First-principles data

Calculations on a Ga atom (with a share of the trapped electrons; neighbours O at 1.89, 1.91 and 1.95 Å; nearest metal Ga at 2.47 Å; 4.14 Å from the defect) at interstitial H (charge -1; as a hydroxyl; nearest metals Ga at 2.5 Å, Ga at 2.7 Å, Ga at 3.1 Å, Ga at 3.3 Å and Ga at 3.3 Å) in amorphous Ga-Zn oxide (Ga:Zn = 2:1) with LAK ΔSCF on r2SCAN geometries (remark: not checked against measurements; a learned potential made the glass; metals trap two of the electrons; includes a lasting rearrangement of the glass; without the cell's charged background, about 0.2 eV higher per unit of positive charge) yield a core-level Ga 2p binding-energy shift (relative to its element's mean in the defect-free film) of -0.02 eV.

With r²SCAN, we obtain for a defect pair of Nb on the Hf site and In on the Hf site in m-HfO2 (net spin 1 μB at charge -1 and 2 μB at charge -2, in a metastable form at charge -1) (remark: the pair isn't bound at some charges; the host also self-traps holes; such energies were too low in their lab check) a vertical emission energy if radiative (hole capture at charge -2) of 3.18 eV.

With r2SCAN+rVV10, we obtain for the SiH3(NMe2)/Ag(111) adsorption system with no coadsorbates (coverage 0.87 per nm², intact) a shortest bond from adsorbate N to surface Ag of 2.57 Å, a largest change in Si-N bond length on adsorption of 0.035 Å and a largest change in C-N bond length on adsorption of 0.018 Å.

With HSE06 on r2SCAN geometries, we obtain for an O atom (bonded to 2 In and 1 Ga; 1.93 Å from the defect) at interstitial H (charge -1; as a hydroxyl; nearest metals In at 2.5 Å, In at 2.7 Å, In at 2.8 Å, Ga at 2.8 Å and Ga at 2.9 Å) in amorphous 10:1:1 indium-gallium-zinc oxide (remark: such values missed their lab check; a learned potential made the glass; it may ionize in a larger cell; metals trap two of the electrons, and in HSE06 such forms are almost never as stable as charge +1) a quadrupole coupling C_Q of ¹⁷O of 4.55 MHz.